Computed values

compound  space group  system  method  remark  highest Γ-point phonon frequency [cm-1]
Cd1 O6 Si1 Y2  #148  -  DFT (r2SCAN)  without LO-TO splitting  738
ordered AuAlS0.5Te0.5Se  #5  -  DFT (PBEsol)  without LO-TO splitting  390
NiAs-type PtSn  -  biaxially strained by -0.75% in the (0001) plane  HISS  without LO-TO splitting  198
Ga3AlN4  I-42m  +1.2% biaxial strain in the (001) plane  DFT (r2SCAN)  without LO-TO splitting  705